Simulation summary

With CCSD(T)//ωB97X-D3(BJ), we obtain for gaseous Ga(NH2)3 (name: triamidogallium) (remark: not checked against measurements) an adiabatic ionization energy of 8.86 eV.